Compound  Space group  System  Method  Result
Ta₃NbC₄  No. 25  -  DFT (PBE)  calculated band gap 0.0 eV
kesterite-type Cu₂ZnSnSe₄  -  under uniaxial strain of -4.5% in the [001] direction  DFT (PBE)  ΔE vs. the undeformed cell 6.273 meV/atom; uniaxial normal stress (compression negative) -1.731 GPa